AlIn₃N₄ (space group Cm), +1.5% isotropic strain within the (001) plane; RPBE; electron effective mass m*: 0.05 m0
anatase titanium dioxide, -1.5% isotropic strain within the (100) plane; mBJ; electron effective mass m*: 0.82 m0 [expt.: unstrained TiO2 (anatase, I41/amd): electron mass = 1 m_e (smallest effective mass, slightly oxygen-deficient)]
SnSi₄C₅ (space group Imm2), -0.5% isotropic strain within the (001) plane; mBJ; electron effective mass m*: 0.33 m0
HfZr3O8 (space group C2/c); PBEsol; electron effective mass m*: 0.80 m0
PHF₂ (space group P2₁2₁2₁), (001) biaxial strain, ε∥ = +2%, ε⊥ = 0; r2SCAN+D3(BJ) (remark: doubtful); electron effective mass m*: 0.83 m0
MoWO₆ (space group P2₁), uniaxially strained by +3% along [100]; PBE (remark: doubtful); electron effective mass m*: 0.42 m0
theta-alumina, uniaxially strained by -1% along [001]; PBEsol; electron effective mass m*: 0.37 m0
InCuCl₄ (space group R-3m); PBEsol; electron effective mass m*: 0.58 m0
Ge₃SiO₈ (space group C2/m), uniaxially strained by -2.4% along [001]; PBEsol; electron effective mass m*: 0.28 m0
InSc₅Y₂N₈ (space group C222); LDA; electron effective mass m*: 0.21 m0
SiGeO₄ (space group P2₁/c), (001) biaxial strain, ε∥ = +2.25%, ε⊥ = 0; PBE; electron effective mass m*: 0.30 m0
Ga3AlS6 (space group R3); PBEsol; electron effective mass m*: 0.11 m0
ZnMg₃Si₂O₈ (space group R-3m), (0001) biaxial strain, ε∥ = +2.4%, ε⊥ = 0; PBEsol; electron effective mass m*: 0.32 m0
osmium tetroxide (OsO₄) (space group C2/c); r2SCAN+rVV10; electron effective mass m*: 2.20 m0
ZnCdMgO₃ (space group P2₁); mBJ; electron effective mass m*: 0.39 m0
SnSb2Te4, sheet, +0.75% biaxial strain in its plane; GLLB-SC; electron effective mass m*: 0.11 m0
ZrGeSi₄N₈ (space group R3m); GFN1-xTB (tight binding); electron effective mass m*: 1.37 m0
InAl₃N₄ (space group Cm), uniaxially strained by -1.5% along [010]; PBEsol; electron effective mass m*: 0.24 m0
CSi₂O₆ (space group C2); mBJ; electron effective mass m*: 0.60 m0
NbScCa₂O₆ (space group P4/mmm); rSCAN (remark: doubtful); electron effective mass m*: 0.44 m0
InSc₃YN₅ (space group Cm), (010) biaxial strain, ε∥ = -1.5%, ε⊥ = 0; PBEsol; electron effective mass m*: 0.39 m0
K4BeAs2 (space group R-3m); LDA; electron effective mass m*: 0.25 m0
Sn₃SSe₅, isolated sheet; GLLB-SC (remark: doubtful); electron effective mass m*: 0.34 m0
Al₄GaSb₅ (space group R3m); LDA; electron effective mass m*: 0.08 m0
LiNaC₂ (space group Imm2), +3% isotropic strain within the (010) plane; PBE; electron effective mass m*: 0.79 m0
clinopyroxene MgGeO3 (space group C2/c); TPSS; electron effective mass m*: 0.34 m0
Hf2GeSiO8 (space group I-4); PBEsol; electron effective mass m*: 1.20 m0
ScMg₄RbAs₄ (space group P2/m); r2SCAN+rVV10; electron effective mass m*: 0.43 m0
NbTaP₂O₁₀ (space group Pm); PBEsol; electron effective mass m*: 1.51 m0
In8P3As5 (space group Pm), Pm order with 46% unlike pairs; r2SCAN; electron effective mass m*: 0.03 m0
AlB₅N₄P₂ (space group Amm2), P = 4.5 GPa; PBE+D3; electron effective mass m*: 0.20 m0
ScTaO4 (space group P-4m2), at 7.5 GPa; PBEsol (remark: doubtful); electron effective mass m*: 0.63 m0